Formula  Symmetry  System  Functional  Remark  Result  observed
Ba$_{2}$SCl$_{2}$  P$\bar{3}$m1  -  PBE0  -  theoretical smallest direct gap 5.248 eV  -
GaAl$_{3}$As$_{3}$Sb  Pmm2  -  GFN1-xTB (tight binding)  without LO-TO splitting  highest zone-center phonon frequency 374 cm⁻¹  -
Hf2N2S  Immm  -  HSE06+BSE  -  binding energy of the lowest direct exciton 0.240 eV; energy of the lowest bright exciton 2.937 eV; refractive index at 589 nm with excitons 2.857  -
WTi$_{5}$N$_{3}$  P3m1  -  DFT (PBEsol)  -  theoretical band gap 0.0 eV  -
NaK₂RbBr₄  P2/m  (001) biaxial strain, ε = +3%  MACE-MPA-0 (machine-learned potential)  -  volume 38 Å³ per atom  -
YNbO4  C2/m  -  DFT (PBEsol)  -  lowest optical phonon at the zone centre (negative if imaginary) -31.75 cm⁻¹; mean electronic relative permittivity 4.315; long-wavelength refractive index (mean over directions) 2.077  -
CuBiS$_{2}$  R$\bar{3}$m  -  DFT (PBEsol)  -  theoretical band gap 0.7 eV  CuBiS2 (Pnma): band gap = 1.65 eV (approximate value)
ScZrCu$_{4}$Ga$_{2}$  P$\bar{6}$m2  -  r2SCAN meta-GGA  -  density of states within about 0.2 eV of the Fermi level 0.400 states/eV per atom  -
Ca$_{2}$MoO$_{5}$  C2  pressure: 6 GPa  HSE06 hybrid DFT  -  lattice constant a 10.20 Å; lattice constant b 4.221 Å; lattice constant c 6.346 Å; density 3.769 g/cm³; mean distance to the nearest neighbour 1.924 Å  -
HgZn$_{3}$S$_{2}$Te$_{2}$  R3m  -  PET-OMAD-S+D3(BJ) (machine-learned potential)  -  elastic constant C44 17.73 GPa; Poisson's ratio (Hill average) 0.349; longitudinal speed of sound in a polycrystal 3.720 km/s; transverse speed of sound in a polycrystal 1.793 km/s; elastic Debye temperature 208.4 K  -
SiSn  Imm2  -3% uniaxial strain along [001]  GFN1-xTB (tight binding)  -  volume 28 Å³ per atom  -
barium hydride nitride  P$\bar{3}$m1  -  HISS+SOC  without LO-TO splitting  highest zone-center phonon frequency 716 cm⁻¹  -
Ir$_{2}$Rh$_{2}$Cu  Cm  pressure: 20 GPa  r2SCAN meta-GGA  without LO-TO splitting  highest zone-center phonon frequency 258 cm⁻¹  -
Au$_{3}$InSnBi  R3  -  DFT (PBEsol)  -  lowest optical phonon at the zone centre (negative if imaginary) 33.73 cm⁻¹  -
Mo  Im-3m  -  DFT-LDA  -  density of states within about 0.2 eV of the Fermi level 0.598 states/eV per atom; mean Fermi velocity 8.210 10⁵ m/s  -
B6P5N  P-62m  -  RPA@r2SCAN  doubtful: the cell and its end members may not have kept one structure  energy of mixing from BN and BP in the P63/mmc structure 174.4 meV/atom  -
La3TaO7  C2221  -  DFT (PBEsol)  -  lowest optical phonon at the zone centre (negative if imaginary) 26.54 cm⁻¹; mean electronic relative permittivity 4.844; long-wavelength refractive index (mean over directions) 2.201  -
Cd$_{2}$Be$_{3}$S$_{3}$Se$_{2}$  Imm2  -  DFT (PBEsol)  -  bulk modulus 74 GPa  -
Mg$_{4}$RhAg  P4/mmm  -  PET-OMAD-S (machine-learned potential)  -  elastic constant C44 57.38 GPa; Poisson's ratio (Hill average) 0.266; longitudinal speed of sound in a polycrystal 4.734 km/s; transverse speed of sound in a polycrystal 2.673 km/s; elastic Debye temperature 339.5 K  -
AgCuAl$_{4}$  R$\bar{3}$m  -  DFT-LDA  -  volume 17 Å³ per atom  -
Fr$_{2}$NbSeCl$_{5}$  I4mm  -  r2SCAN+D3(BJ)-ATM  -  theoretical smallest direct gap 1.984 eV  -
Hf2AlN  Immm  -  r2SCAN+SOC  -  formation energy -0.8 eV per atom  -
Ba$_{3}$MgTe$_{4}$  Pm$\bar{3}$m  -  LMBJ  -  theoretical band gap 0.5 eV  -
Cd$_{2}$GeSiP$_{4}$  I$\bar{4}$  -  WC  doubtful: it includes the strain energy of another functional's geometry  formation energy -0.1 eV per atom  -